Calculations on LiGaHfCl6 [P-31c] with r²SCAN+rVV10 yield a distance to the convex hull of 37 meV atom⁻¹, an E_coh per atom of 4.00 eV per atom, a crystallographic density Dx of 3.39 g cm⁻³ and a formation enthalpy with spin-orbit coupling of -1.864 eV per atom. Calculations on Ce2Ta2O7Cl2 [C2/m] with r²SCAN+U yield a distance to the convex hull of 0.0 meV atom⁻¹ and a crystallographic density Dx of 7.05 g cm⁻³.